Calculated properties

TmNi2B2C (I4/mmm) by DFT-r2SCAN -> E_form -0.6 eV/atom
NSn3Th (R-3m, #166) by DFT-r2SCAN -> E_form -0.7 eV/atom
ErIr2Si2 (I4/mmm) by DFT-r2SCAN -> E_form -1.2 eV/atom
AgO2Rh (P6_3/mmc, #194) by r2SCAN+rVV10 -> E_form -0.7 eV/atom
LuO2Rb (R-3m, #166) by DFT-r2SCAN -> E_form -2.9 eV/atom
InLa9N6 (Cmmm, #65) by DFT-PBE -> E_form -1.1 eV/atom
BBe2CsS4 (Ima2, #46) by r2SCAN+rVV10 -> E_form -1.1 eV/atom
Ge2KRh2 (I4/mmm, #139) by DFT-r2SCAN -> E_form -0.5 eV/atom
F3LiMg (R-3, #148) by DFT-r2SCAN -> E_form -3.5 eV/atom
ClCu3I2 (P-3m1, #164) by r2SCAN+rVV10 -> E_form -0.3 eV/atom
Ga2Pd6Pr3 (Im-3m, #229) by DFT-r2SCAN -> E_form -0.8 eV/atom
PPbPt4 (P4/nmm, #129) by DFT-r2SCAN -> E_form -0.3 eV/atom
In5Lu4Rb (P4/mmm, #123) by DFT-PBE -> E_form -0.3 eV/atom
Ni4ThY (P4/nmm, #129) by DFT-r2SCAN -> E_form -0.4 eV/atom
AtTe2 (P4/nmm, #129) by r2SCAN+rVV10 -> E_form 0.0 eV/atom
NbO2Br (niobium dioxide bromide) (Ama2, #40) by r2SCAN+rVV10 -> E_form -2.4 eV/atom
Rh2GeBi (P21/c) by DFT-r2SCAN -> E_form -0.4 eV/atom
BeF6Ni (R-3, #148) by r2SCAN+rVV10 -> E_form -2.3 eV/atom
SrTi6Rh4 (P4/nmm) by DFT-r2SCAN -> E_form -0.6 eV/atom
AsIr2LaSi (P4/nmm, #129) by DFT-r2SCAN -> E_form -1.0 eV/atom
GaLiS4Ti (I-4, #82) by DFT-r2SCAN -> E_form -1.2 eV/atom
SrNdThAl6 (P6mm) by DFT-r2SCAN -> E_form -0.4 eV/atom
Ge2O6Sn (P4_2/mnm, #136) by r2SCAN+rVV10 -> E_form -1.9 eV/atom
Ge3SScY (Cmcm, #63) by DFT-r2SCAN -> E_form -1.0 eV/atom